Computed values

compound & symmetry & case & functional & remark & result & experiment \\
\hline
Ti$_2$SnO$_6$ & P$\bar{3}$1m, no. 162 & - & an optimally tuned hybrid (PBE-based, with a spin-orbit correction) & - & min. direct gap minus E$_g$ (optimally tuned hybrid DFT) 0.50 eV & - \\
GdNi7O12 & Im-3 & - & r2SCAN+DMFT at 600 K with no U on the anions & - & ratio of DMFT to DFT optical spectral weight up to 0.5 eV 90 %; DMFT luminous transmittance of a 10 nm thick metallic film 46 %; DMFT solar absorptance of a flat surface 60.2 %; DMFT absorption coefficient at 5000 nm 27.1 per μm; reflectance at a wavelength of 5000 nm from dynamical mean-field theory 88 %; theoretical paramagnetic-state gap in the dynamical mean-field theory calculation of optical properties 0.0 eV & - \\
UWO$_5$ & Pcca, no. 54 & - & r²SCAN & - & bulk elastic modulus 143 GPa & - \\
LaSnSbO6 & #149 & - & r²SCAN & - & bulk elastic modulus 140 GPa & - \\
YS2 & P21/c & - & r²SCAN & - & bulk elastic modulus 85 GPa & - \\
alpha-Bi2O3 & P21/c & - & r²SCAN & - & theoretical Kane energy parameter of the lowest vertical band-to-band transition 0.95 eV & - \\
Ho$_2$RuZn$_3$ & R$\bar{3}$m, no. 166 & - & r²SCAN & 4f moments left out & magnetic moment per atom 0.00 μB/atom & - \\
CaAl$_2$O$_4$-II & - & temperature: 300 & Boltzmann equation in r2SCAN & - & r2SCAN BTE mode-averaged phonon linewidth normalized by frequency at 300 K 2.08 %; fractional contribution of intermode tunnelling to κ$_{ph}$ at T = 300 K from the phonon Boltzmann equation in r2SCAN 31.61 % & - \\
zinc-blende BP & - & - & DD-r2SCANH & - & theoretical band gap 1.99 eV & band gap = 2.0 eV (adamantine, 300 K) \\
K$_4$BeP$_2$ & R$\bar{3}$m, no. 166 & - & HSE06+D3 & - & formation energy -0.46 eV/atom & - \\
Sr2CaAs2 & Ibam & (010) surface & r2SCAN+rVV10 & - & surface energy γ 0.64 J/m2 & - \\
Ca$_2$Si$_3$O$_8$ & C2/m, no. 12 & - & r²SCAN & - & κ$_L$ along the highest-κ direction at 300 K (r2SCAN, BTE) 6.41 W m-1 K-1 & - \\
Ca2InTaO6 & P21/c & - & PBEsol & - & mass per unit volume 6.33 g/cm³; signed distance to the hull of all other phases (positive above) -5 meV/atom & - \\
Fe$_5$Co$_2$ & R$\bar{3}$m, no. 166 & (10$\bar{1}$0) facet & r2SCAN+rVV10 & - & surface energy γ 3.19 J/m2 & - \\
ScV$_2$O$_6$ & Cm, no. 8 & - & r2SCAN+U & - & mass per unit volume 4.15 g/cm³; signed distance to the hull of all other phases (positive above) 83 meV/atom & - \\
KSb$_3$O$_4$Cl$_2$ & Amm2, no. 38 & - & strained cells' stresses (r2SCAN+rVV10) & - & longitudinal elastic constant supplied to AMSET 92 GPa & - \\